Calculations on AgGa2S3Br (space group Cm) with DFT (LDA) (remark: doubtful: it includes the strain energy of another functional's geometry) yield a formation energy of -0.7 eV/atom.
With DFT (PBEsol), we obtain for VAgAu (space group C2/m) (2 + 2 superlattice) a formation energy of 0.1 eV/atom.
With TM, we obtain for HfTaCr4 intermetallic (space group F-43m, no. 216) (remark: doubtful: it includes the strain energy of another functional's geometry) a formation energy of -0.1 eV/atom.
Calculations on VMn2 (space group I4/mmm) with RPA@r2SCAN yield a formation energy of -0.1 eV/atom.
With PET-OMat-S (machine-learned potential), we obtain for LaZrMn4 intermetallic (space group F-43m, no. 216) (periodic 1/1 multilayer) a formation energy of 0.1 eV/atom.
With DFT (r2SCAN), we obtain for Ba2CaMgPb2 intermetallic (space group Pmc21, no. 26) (periodic 1/1 multilayer) a formation energy of -0.7 eV/atom.
Calculations on TaRh intermetallic (space group Pmma, no. 51) with hybrid DFT (HSE06) yield a formation energy of -0.6 eV/atom.
With MS2, we obtain for Ta2WAl intermetallic (space group P4/mmm, no. 123) (remark: doubtful: it includes the strain energy of another functional's geometry) a formation energy of -0.1 eV/atom.